compound, symmetry, case, functional, remark, result, lab value
manganese sulfide, No. 36, +1% strain applied along the [001] axis, SevenNet-0 (machine-learned potential), doubtful, E_strain 0.286 meV/atom; uniaxial stress (tension positive) 0.422 GPa, -
Ta2WRu9, No. 123, "(001) biaxial strain, ε = -0.5%", DFT (PBEsol), -, unit-cell parameter a 3.819 Å; c 11.61 Å; crystal density 14.27 g/cm³; average nearest-neighbor distance 2.692 Å; shortest W–neighbor distance in the first coordination shell 2.684 Å; longest W–X distance (X = first-shell neighbor) 2.701 Å, -
tetragonal lead titanate, -, -, DFT (PBE), -, total (electronic + ionic) dielectric constant 32.9, "static permittivity = 200 (ceramic, approximate)"
AuCu3Sn4, No. 51, "(001) biaxial strain, ε = -1%", PET-MAD-S 1.6 (machine-learned potential), -, E_strain 1.413 meV/atom; average of the two in-plane principal stresses (tension taken as positive) -1.076 GPa, -
La2MoSbSe2, No. 115, -, DFT (PBEsol), -, electronic DOS in a window of about ±0.2 eV centered on the Fermi energy 0.841 states/eV per atom, -
W2GeSi3, No. 65, -3% strain applied along the [100] axis, SevenNet-0 (machine-learned potential), without LO-TO splitting, highest phonon wavenumber at q = 0 (without LO–TO splitting) 345 cm^-1, -
YSc2N3, No. 12, +1.5% strain applied along the [010] axis, DFT (LDA), -, mean atomic volume 12.0 Å³/atom, -
K2HgSnCl6, P4/mmm, -, DFT (LDA), -, computed band gap E_g 0.00 eV, -